[PBEsol] Sn₄Ru(110) surface [Ccce], 5.5 Å thick: work function = 4.5 eV
[r²SCAN] Ru₄TiGe₃(100) surface [I4/mmm], 8.5 Å thick: work function = 4.7 eV